Within r2SCAN meta-GGA, Cu2MoO4 (Fd-3m) is found to have a formation energy per atom of -1.31 eV per atom.
HfCoIn (Cmcm) was studied in r2SCAN meta-GGA, where its formation energy per atom equals -0.26 eV per atom.
Within r2SCAN meta-GGA, Na2LiP3O9·4H2O (P-1) is found to have a formation energy per atom of -1.81 eV per atom.
Within r2SCAN meta-GGA, Ca5Ag3 (P6_3/mcm) is found to have a formation energy per atom of -0.22 eV per atom.
Within r2SCAN+rVV10, Sr6N2Po3 (I4/mmm) is found to have a formation energy per atom of -1.31 eV per atom.
Ca3OsN3 (P6_3/m) was studied in r2SCAN meta-GGA, where its formation energy per atom equals -0.81 eV per atom.
Within r2SCAN meta-GGA, La6HfO12 (R-3) is found to have a formation energy per atom of -3.46 eV per atom.
Within r2SCAN+rVV10, FrAmBr6 (R-3m) is found to have a formation energy per atom of -1.33 eV per atom.
Within r2SCAN+rVV10, FrCdCmSe3 (Cmcm) is found to have a formation energy per atom of -1.53 eV per atom.
Ba2IrCuN (P4/mmm) was studied in r2SCAN+rVV10, where its formation energy per atom equals -0.43 eV per atom.
Within r2SCAN+rVV10, Ca3IBr5 (Cmmm) is found to have a formation energy per atom of -2.20 eV per atom.
Within r2SCAN meta-GGA, Sc4CoNi2Pt (R-3m) is found to have a formation energy per atom of -0.65 eV per atom.
Within r2SCAN+rVV10, Cs2Sn3I8 (C2/m) is found to have a formation energy per atom of -0.89 eV per atom.
Within r2SCAN meta-GGA, Ca3Ni6PtB2 (R-3m) is found to have a formation energy per atom of -0.48 eV per atom.
Within r2SCAN meta-GGA, PtGeS (P2_13) is found to have a formation energy per atom of -0.66 eV per atom.
NbAl5 (P6_322) was studied in r2SCAN meta-GGA, where its formation energy per atom equals -0.23 eV per atom.